First-principles data

Nb5Se4 (I4/m), V substituting for Nb (7-fold site), 1 in 15 by r²SCAN => density of states within about 0.4 eV of the Fermi energy 0.557 states/eV per atom
tetragonal cobalt hafnium silicide Co2HfSi2 (I4/mmm, #139), Hf-site Ca, substitution level 1/5 by AM05 => density of states within about 0.4 eV of the Fermi energy 0.568 states/eV per atom
L12 CrPt3 (Pm-3m), Ag substituting for Pt, 1 in 24 by HSE => density of states within about 0.4 eV of the Fermi energy 0.679 states/eV per atom, spin polarisation of the electronic states near the Fermi level 23.91 %, cell spin magnetic moment 26.76 μ_B, largest on-site spin moment 3.494 μ_B
hexagonal Mg-Pt-Ga compound Mg6PtGa2 (P-62m, #189), Pt-site Cu, 16.7% Cu doping by HSE => density of states within about 0.4 eV of the Fermi energy 0.301 states/eV per atom
tetragonal mercury indium chloride HgInCl (I4/mmm, #139), Hg-site Zn, 25% Zn doping by rMGGAC (remark: doubtful: the k-mesh, or the interpolation on it, may be too coarse) => density of states within about 0.4 eV of the Fermi energy 0.133 states/eV per atom
MoP (P3m1), Lu substituting for Mo, 1 in 18 by SCAN+rVV10 => density of states within about 0.4 eV of the Fermi energy 0.399 states/eV per atom
trigonal Co-Cu-Al compound Co2Cu5Al5 (P3m1, #156), Co-site Pt (next to 6 Al and 6 Co), 16.7% Pt doping by mBEEF => density of states within about 0.4 eV of the Fermi energy 0.375 states/eV per atom, spin polarisation of the electronic states near the Fermi level -10.53 %, cell spin magnetic moment 6.316 μ_B, largest on-site spin moment 1.426 μ_B
tetragonal Y-Sc-Ag compound Y2ScAg (P4/mmm, #123), Sc-site Ta, substitution level 1/8 by MS-PBEl => density of states within about 0.4 eV of the Fermi energy 1.298 states/eV per atom
monoclinic La-Au-Ag compound La6AuAg (C2/m, #12) by HSE => density of states within about 0.4 eV of the Fermi energy 1.174 states/eV per atom
hexagonal Zr-V-Ir compound Zr2V3Ir (P63/mmc, #194), Zr-site Hf, 8.33% Hf doping by r2SCAN+SOC => density of states within about 0.4 eV of the Fermi energy 0.934 states/eV per atom
tetragonal Ti-Ir-In compound Ti2Ir2In (P4/mbm, #127), neutral Ti-on-In antisite defect, supercell of 30 atoms by r²SCAN => density of states within about 0.4 eV of the Fermi energy 0.585 states/eV per atom
Hf6CN2 (P-31m), neutral H interstitial, 27-atom cell by r²SCAN => density of states within about 0.4 eV of the Fermi energy 0.587 states/eV per atom
rhombohedral Rh-Ni-Cu compound RhNiCu2 (R-3m, #166), neutral Ni vacancy, supercell of 36 atoms by r²SCAN => density of states within about 0.4 eV of the Fermi energy 0.950 states/eV per atom, spin polarisation of the electronic states near the Fermi level -37.51 %, cell spin magnetic moment 7.362 μ_B, largest on-site spin moment 0.657 μ_B
hexagonal calcium iridium oxide Ca5Ir3O12 (P-62m, #189), O-site Se (4-fold site), substitution level 1/24 by HSE => density of states within about 0.4 eV of the Fermi energy 0.288 states/eV per atom
orthorhombic lanthanum rhodium boride La2Rh5B4 (Fmmm, #69) by BEEF-vdW => density of states within about 0.4 eV of the Fermi energy 0.367 states/eV per atom
orthorhombic Ag-Al compound Ag5Al (Cmmm, #65) by GGA-PBEsol => density of states within about 0.4 eV of the Fermi energy 0.299 states/eV per atom
tetragonal Mn-Sn compound MnSn2 (I4/mcm, #140), Mn-site Ru, 12.5% Ru doping by GGA-PBEsol => density of states within about 0.4 eV of the Fermi energy 0.593 states/eV per atom, spin polarisation of the electronic states near the Fermi level -24.06 %, cell spin magnetic moment 15.12 μ_B, largest on-site spin moment 2.704 μ_B
Sr2Rh4Sn3Bi (P-4m2), neutral Sn vacancy (4-fold site), 30-atom cell by GGA-PBEsol => density of states within about 0.4 eV of the Fermi energy 0.609 states/eV per atom
B11 AgTi, Ti-site vanadium, substitution level 1/16 by r2SCAN-L => density of states within about 0.4 eV of the Fermi energy 0.660 states/eV per atom
K2NiF4-type RuSr2O4, Ru-site Fe, substitution level 1/5 by r2SCAN+rVV10 (remark: doubtful: the average over energy may be far from the value at the Fermi level itself, and can even change the other way) => density of states within about 0.4 eV of the Fermi energy 0.172 states/eV per atom, spin polarisation of the electronic states near the Fermi level -88.50 %
tetragonal calcium iridium platinum silicide Ca2IrPt3Si4 (P-4m2, #115), neutral N in an interstitial position, supercell of 30 atoms by r²SCAN => density of states within about 0.4 eV of the Fermi energy 0.335 states/eV per atom
A15 IrNb3, Nb-site Li, substitution level 1/24 by r2SCAN+rVV10 => density of states within about 0.4 eV of the Fermi energy 0.644 states/eV per atom
tetragonal Y-Pt-Ag compound Y2Pt9Ag (P4/mmm, #123), neutral Pt vacancy (site 4 of 4), supercell of 24 atoms by HSE => density of states within about 0.4 eV of the Fermi energy 0.596 states/eV per atom
Hf2NbMo3 (R-3m), neutral Nb-on-Mo antisite, 24-atom cell by BLYP => density of states within about 0.4 eV of the Fermi energy 0.809 states/eV per atom